DFT results

r2SCAN molecular dynamics predicts that one impact of a neutral 50 eV Ar atom on chlorinated m-HfO2(-111) with 2.3 singly coordinated and 6.9 bridging Cl per nm² (incident along the normal, aimed at a point 0.1 Å from the highest Hf atom, on a line that passes 0.10 Å from Hf at the top and 1.27 Å from O 1.5 Å below the top, slab at 0 K, at the moment of the greatest force on the projectile) (remark: one trajectory, not a mean) has a projectile force F_proj of 128.6 eV/Å, a separation between the projectile and its nearest Hf neighbour of 1.41 Å, a depth of the impinging particle referenced to the topmost atom of the host (positive downwards) of -1.31 Å and a projectile kinetic energy Ek of 2.07 eV. r2SCAN molecular dynamics gives one impact of a neutral 50 eV Ar atom on α-quartz SiO2(0001) with 9.7 geminal silanols per nm², Cl-substituted at 9.7 OH sites per nm² (polar angle 0°, aim 0.1 Å from highest Si, trajectory clearing Cl at 1.5 Å above the top by 1.31 Å and Si at the top by 0.10 Å, T_slab = 0 K, at F_max on the projectile) (remark: one trajectory, not a mean) a projectile force F_proj of 39.6 eV/Å, a separation between the projectile and its nearest Si neighbour of 1.58 Å, a depth of the impinging particle referenced to the topmost atom of the host (positive downwards) of -1.34 Å and a projectile kinetic energy Ek of 16.49 eV.